{"compound": "NaAgCl4", "space_group": "P-1", "method": "r2SCAN+rVV10", "density [g/cm³]": 3.02, "cohesive energy [eV/atom]": 2.58}
{"compound": "IrAu₄Zn₅", "space_group": "Amm2", "method": "r2SCAN", "density [g/cm³]": 14.27, "energy above competing phases [meV/atom]": 4, "cohesive energy [eV/atom]": 3.04, "states at Fermi level [per eV per atom]": 0.27}
{"compound": "VClF₂", "space_group": "P4₂/mnm", "method": "r2SCAN+U", "net magnetic moment [μB per atom]": 0.50}
{"compound": "Zn₃FeSe₃S", "space_group": "Pmm2", "method": "HSE06", "formation energy [eV per atom]": -0.84}
{"compound": "KSbSe₂", "space_group": "Pm", "method": "r2SCAN+rVV10", "formation energy [eV per atom]": -0.76}
{"compound": "Pb₃Te₂Se", "space_group": "Imm2", "method": "HSE06 with spin-orbit coupling", "calculated band gap [eV]": 0.24}
{"compound": "LuMoO₄(OH)", "space_group": "C2/c", "method": "r2SCAN", "volume [Å³ per atom]": 16.7}
{"compound": "VPtAl", "space_group": "F4̄3m", "method": "r2SCAN+rVV10", "net magnetic moment [μB per atom]": 0.00}
{"compound": "Ag₂SnTe₃", "space_group": "Cmc2₁", "method": "HSE06", "volume [Å³ per atom]": 33.9}
{"compound": "ScOsGe", "space_group": "P6̄2m", "method": "r2SCAN", "formation energy [eV per atom]": -0.69}
{"compound": "Ba₃TaVO₈", "space_group": "P3̄", "method": "HSE06", "calculated band gap [eV]": 4.64}
{"compound": "Tb₂WB₆", "space_group": "P6/mmm", "method": "PBE", "density [g/cm³]": 9.70, "energy above competing phases [meV/atom]": 90, "states at Fermi level [per eV per atom]": 0.15}
{"compound": "Ca₅SiSb₂", "space_group": "Pnma", "method": "r2SCAN+rVV10", "formation energy [eV per atom]": -0.99}
{"compound": "ThTiO₄", "space_group": "I4₁/amd", "method": "r2SCAN", "net magnetic moment [μB per atom]": 0.00}
{"compound": "NaFeCuAs2", "space_group": "I-4m2", "method": "r2SCAN", "density [g/cm³]": 5.25, "cohesive energy [eV/atom]": 3.34, "states at Fermi level [per eV per atom]": 0.353}
{"compound": "BaMnSi", "space_group": "P4/nmm", "method": "r2SCAN, under hydrostatic pressure", "bulk modulus under hydrostatic pressure [GPa]": 24}
{"compound": "AlThSbO₆", "space_group": "P312", "method": "r2SCAN", "volume [Å³ per atom]": 12.6}
{"compound": "UNbO₄Cl₂", "space_group": "P1̄", "method": "r2SCAN+rVV10", "density [g/cm³]": 4.99, "energy above competing phases [meV/atom]": 44, "cohesive energy [eV/atom]": 6.12}
{"compound": "Nd₂Th₂Si₃S", "space_group": "P4/mmm", "method": "r2SCAN+rVV10", "remark": "4f moments left out", "net magnetic moment [μB per atom]": 0.00}
{"compound": "LaBiMn₂O₆", "space_group": "R3", "method": "PBE", "net magnetic moment [μB per atom]": 0.80}
{"compound": "Ta₂Ru₅AlB₂", "space_group": "P4/mbm", "method": "PBE", "density [g/cm³]": 11.79, "cohesive energy [eV/atom]": 7.19, "states at Fermi level [per eV per atom]": 0.46}
{"compound": "Mn₅F₁₂", "space_group": "P1̄", "method": "r2SCAN", "largest atomic moment [μB]": 3.90, "magnetisation [T]": 0.00, "size of the spin polarisation at Fermi level [%]": 0.0, "lead of parallel spins over the best other order [meV per magnetic atom]": -4}
{"compound": "BaAs₂P", "space_group": "C2/m", "method": "HSE06", "calculated band gap [eV]": 0.91}
{"compound": "thallium(III) chloride", "space_group": "C2/m", "method": "r2SCAN", "calculated least direct gap [eV]": 2.70}